At the r2SCAN+rVV10 level, a vacuum-separated ZrO2 (010) slab containing 6 cation layers and constructed from the monoclinic structure (space group P21/c) (in-plane lattice relaxed, with areas as cut, bare) (remark: not checked against measurements; the k-mesh can miss a band edge) shows an Eea relative to the bulk conduction-band edge (mean of both sides) of 3.92 eV. According to r2SCAN+rVV10, a vacuum-separated Hf0.5Zr0.5O2 (011) slab containing 8 cation layers and constructed from the monoclinic structure (space group P21/c) (Hf and Zr in alternate planes, with 1 H2O taken up on each face per 38 Å² cell) (remark: not checked against measurements; sensitive to the arrangement of H; the k-mesh can miss a band edge) has an Eea relative to the bulk conduction-band edge (mean of both sides) of 1.90 eV. At the r2SCAN+rVV10 level, a freestanding (100)-oriented film of rocksalt GaN (Fm-3m, 5 cation layers thick) (bare) (remark: not checked against measurements; the k-mesh can miss a band edge) shows an Eea relative to the bulk conduction-band edge (mean of both sides) of 3.77 eV. At the one-shot HSE06 on r2SCAN+rVV10 orbitals and geometries level, a freestanding polar orthorhombic (Pmn2_1) HfO2 (110) slab with 8 cation layers (indexed on a 3.4 × 5.1 × 3.8 Å cell, bare) (remark: not checked against measurements; the k-mesh can miss a band edge) shows an Eea relative to the bulk conduction-band edge (mean of both sides) of 2.42 eV. According to one-shot HSE06 on r2SCAN+rVV10 orbitals and geometries, a freestanding rutile-type TiO2 (P42/mnm) nanosheet with (001) faces and a thickness of 12 cation layers (bare) (remark: not checked against measurements; one-shot gaps come out too wide in this compound; the k-mesh can miss a band edge) has an Eea relative to the bulk conduction-band edge (mean of both sides) of 2.83 eV. According to one-shot HSE06 on r2SCAN+rVV10 orbitals and geometries, a free-standing (001) film of 6 cation layers cut from θ (C2/m) Al2O3 (indexed on a 11.8 × 2.9 × 5.6 Å cell, 2×1 cell, with 1 × (O added as a peroxide) on each face per 34 Å² cell) (remark: not checked against measurements; the k-mesh can miss a band edge) has an Eea relative to the bulk conduction-band edge (mean of both sides) of 1.87 eV.